Computed values

Formula  Symmetry  System  Method  Compression modulus [GPa]  observed
HgNO3 (mercurous nitrate)  R3m  -  PBEsol  29  -
Ge3N4 (germanium nitride)  Fd-3m  in the unit cell of Si3N4  PET-OMat-S (machine-learned potential)  487  unstrained Ge3N4 (γ, spinel, Fd-3m): bulk modulus = 295 GPa (equation of state)
C1 Ge7  R3  -  SevenNet-l3i5 (machine-learned potential)  49  -
MoSn2  P6222  on the lattice of MoPb2  r2SCAN  67  -
TiNiGe  F-43m  on the lattice of TiNiSn  PBE  69  -
Al2 N1 P1  P3m1  -  PBE  106  -
wurtzite ZnO  P63mc  -  PBEsol  146  bulk modulus = 143.5 GPa (zincite, single crystal, 298 K, adiabatic)
Cd2 Se1 Te1  R3m  -  MACE-MPA-0 (machine-learned potential)  36  -